Computed values

formula; symmetry; case; theory; remark; computed band gap [eV]; lab value
tetragonal beryllium oxide (BeO); No. 87; under biaxial strain of +4.5% in the (001) plane; r2SCAN50; -; 11.0; unstrained BeO (P63mc): band gap 10.6 eV
tetragonal ordered Cs₀.₅RbK₀.₅S; No. 115; -; rSCAN; -; 2.2; -
tetragonal CuInSiS₄; No. 82; -; HSE06; -; 2.8; -
Mg2GeSi; Amm2; -; HSE06; -; 0.0; -
tetragonal lead diselenide (PbSe₂); No. 140; -; r2SCAN+rVV10; -; 0.0; -
tetragonal PdNi₂In; No. 123; -; HSE03; doubtful: it relaxed to a cell whose proportions differ from the given one's by over 8%; 0.0; -
tetragonal cadmium thioaluminate (CdAl₂S₄); No. 87; -; N12-SX; -; 3.0; CdAl2S4 (tetragonal, I-4): band gap 4.2 eV (approximate)
cubic NaMgLaAg; No. 216; using the CaMgLaAg cell parameters; HSE06; -; 0.0; -
Mo4SSe7; P3m1; -; SOGGA11; -; 0.0; -
tetragonal CaNiSn; No. 129; using the CaNiGe cell parameters; LDA; -; 0.0; -
rhombohedral TlScTe₂; No. 160; -; HSE06; -; 0.6; -
trigonal Ni₂AgGa₂; No. 164; using the Pt₂AgGa₂ cell parameters; LAK; -; 0.0; -